First-principles data

Task: estimate the MACE-MPA-0 (machine-learned potential) result for alpha-quartz SiO2 (P3121).
Answer: E − E(P41212) 8.87 meV atom⁻¹